Formula & Case & Functional & Remark & Result \\
\hline
amorphous oxide of In and Ga in the atomic ratio 1:1 & Ga atom (bonded to 4 O at 1.79 to 1.93 Å), pristine, quenched model 2 & LAK on r²SCAN geometries & such values missed their lab check; a learned potential made the glass & ⁷¹Ga quadrupolar coupling constant C_Q 21.9 MHz \\
amorphous Ga2O3 & Ga atom (bonded to 5 O; 3.34 Å from the defect) at an O vacancy (charge 0; the missing O was bonded to 3 Ga; nearest metals Ga at 1.3 Å, Ga at 1.7 Å, Ga at 2.4 Å, Ga at 3.3 Å and Ga at 3.7 Å) & r2SCAN meta-GGA & such values missed their lab check; a learned potential made the glass & ⁷¹Ga quadrupolar coupling constant C_Q 12.1 MHz; asymmetry parameter of the nuclear quadrupole interaction 0.02 \\
amorphous InGaZnO4 of low density (4.75 g/cm³) & Ga atom (bonded to 4 O at 1.82 to 1.88 Å) (the lower in coupling of 2 such), defect-free, quenched sample 7 & HSE06 on r²SCAN geometries & such values missed their lab check; a learned potential made the glass & ⁷¹Ga quadrupolar coupling constant C_Q -11.0 MHz \\
amorphous In-Ga-Zn oxide (In:Ga:Zn = 1:4:1) & Ga atom (bonded to 4 O at 1.82 to 1.93 Å), defect-free, quenched sample 1 & LAK on r²SCAN geometries & such values missed their lab check; a learned potential made the glass & ⁷¹Ga quadrupolar coupling constant C_Q 10.2 MHz \\
amorphous In-Ga-Zn oxide (In:Ga:Zn = 1:3:2) & Ga atom (bonded to 4 O; 3.85 Å from the defect) at an O vacancy (charge 0; the missing O was bonded to 1 In and 2 Ga; nearest metals Ga at 1.5 Å, Ga at 1.6 Å, In at 2.7 Å, Zn at 3.3 Å and In at 3.5 Å) & LAK on r²SCAN geometries & such values missed their lab check; a learned potential made the glass & ⁷¹Ga quadrupolar coupling constant C_Q -16.2 MHz \\
amorphous Ga-Zn oxide (Ga:Zn = 5:1) & Ga atom (bonded to 5 O; 2.15 Å from the defect) at an O vacancy (charge 0; the missing O was bonded to 3 Ga; nearest metals Ga at 1.4 Å, Ga at 1.5 Å, Ga at 2.1 Å, Ga at 3.2 Å and Ga at 3.3 Å) & HSE06 on r²SCAN geometries & such values missed their lab check; a learned potential made the glass & ⁷¹Ga quadrupolar coupling constant C_Q 20.3 MHz \\
amorphous In-Ga-Zn oxide (In:Ga:Zn = 1:1:4) & Ga atom (bonded to 4 O; 3.13 Å from the defect) at an O vacancy holding one H (charge -1; as H on metal; the missing O was bonded to 1 In, 1 Ga and 2 Zn; nearest metals Zn at 1.6 Å, In at 1.6 Å, Zn at 2.1 Å, Zn at 2.4 Å and Ga at 2.9 Å) & r2SCAN meta-GGA & such values missed their lab check; a learned potential made the glass; it may ionize in a larger cell; metals trap two of the electrons, and in HSE06 such forms are almost never as stable as charge +1 & ⁷¹Ga quadrupolar coupling constant C_Q 7.7 MHz; asymmetry parameter of the nuclear quadrupole interaction 0.37 \\
amorphous In-Ga-Zn oxide (In:Ga:Zn = 1:1:2) & Ga atom (bonded to 4 O; 3.81 Å from the defect) at interstitial H (charge +1; as a hydroxyl; nearest metals Zn at 2.5 Å, Zn at 2.6 Å, In at 2.7 Å, In at 2.8 Å and Ga at 2.9 Å) & HSE06 on r²SCAN geometries & such values missed their lab check; a learned potential made the glass; includes a lasting rearrangement of the glass & ⁷¹Ga quadrupolar coupling constant C_Q 13.4 MHz \\
amorphous oxide with a metal composition of In:Ga:Zn = 1:2:1 & Ga atom (bonded to 4 O at 1.80 to 1.88 Å), pristine, quenched model 4 & r²SCAN with semicore states & such values missed their lab check; a learned potential made the glass & ⁷¹Ga quadrupolar coupling constant C_Q -24.4 MHz \\
amorphous oxide with a metal composition of In:Ga:Zn = 2:1:1 & Ga atom (bonded to 4 O; 2.34 Å from the defect) at interstitial H (charge -1; as a hydroxyl; nearest metals Ga at 2.3 Å, Ga at 2.4 Å, Zn at 2.6 Å, Zn at 2.6 Å and Zn at 2.6 Å) & HSE06 on r²SCAN geometries & such values missed their lab check; a learned potential made the glass; it may ionize in a larger cell; metals trap two of the electrons, and in HSE06 such forms are almost never as stable as charge +1 & ⁷¹Ga quadrupolar coupling constant C_Q 21.5 MHz \\
amorphous oxide of Ga and Zn in the atomic ratio 2:1 & Ga atom (bonded to 5 O; 3.70 Å from the defect) at interstitial H (charge -1; as H on metal; nearest metals Zn at 1.6 Å, Zn at 1.7 Å, Zn at 2.4 Å, Zn at 2.8 Å and Ga at 3.5 Å) & r2SCAN meta-GGA & such values missed their lab check; a learned potential made the glass; usually not the lowest form at this charge; includes a lasting rearrangement of the glass & ⁷¹Ga quadrupolar coupling constant C_Q -13.4 MHz; asymmetry parameter of the nuclear quadrupole interaction 0.28 \\